Simulation summary

HSE06 ΔSCF on r²SCAN+rVV10 geometries gives a surface O atom (bonded to Si, and to Si of the adsorbate; 0.4 Å below the adsorbate-free surface's top heavy atom) beside the adsorbed product of the step O-SiCl3* + NH3 → O-SiCl2(NH2)* + HCl (earlier: SiCl4 binds at O-H and loses Cl as HCl) on (101) surface of α-cristobalite SiO2 with a single-silanol density of 4.9 nm⁻² (coverage = 0.61/nm2) (remark: its lab check passed, but had no case like this; the product may have lower forms) a binding energy Eb of the oxygen 1s level with respect to the vacuum level of the surface without adsorbates (calibrated to one measured line) of 538.21 eV and an O 1s relative binding energy (substrate line set to zero) of 0.25 eV.
HSE06 ΔSCF on r²SCAN+rVV10 geometries predicts that a surface O atom (bonded to H and Al, and to Si of the adsorbate; 0.2 Å below the adsorbate-free surface's top heavy atom) beside intact adsorbed SiF4 on amorphous Al2O3 with 7.2 OH groups/nm² (coverage = 0.90/nm2) (remark: its lab check passed, but had no case like this; one small patch, and a learned potential made the glass; the surface is metastable, as it has a lower form; a bond of the surface opens) has a binding energy Eb of the oxygen 1s level with respect to the vacuum level of the surface without adsorbates (calibrated to one measured line) of 539.43 eV and an O 1s relative binding energy (substrate line set to zero) of 3.44 eV.
r²SCAN ΔSCF on r²SCAN+rVV10 geometries gives a surface O atom (bonded to 3 Hf; 4.6 Å below the adsorbate-free surface's top heavy atom; one of 3 alike) beside reacted F2 (split into 2 × F (on Hf)) on F-terminated m-HfO2(-111) (18.3 F nm⁻²) (coverage = 0.76/nm2) (remark: its lab check passed, but had no case like this; the surface is metastable, as it has a lower form; other products may be lower) a binding energy Eb of the oxygen 1s level with respect to the vacuum level of the surface without adsorbates (calibrated to one measured line) of 537.39 eV, an O 1s relative binding energy (substrate line set to zero) of -0.45 eV, an initial-state term of ΔEB(O 1s) relative to the substrate line of -0.33 eV and a relaxation contribution to the O 1s chemical shift with respect to the substrate peak of -0.12 eV.